Calculated properties

(41-53) twin boundary in TaN with the WC structure / RPBE (remark: not checked against measurements; a lower structure may exist) / grain-boundary energy, γGB 2.585 J m⁻²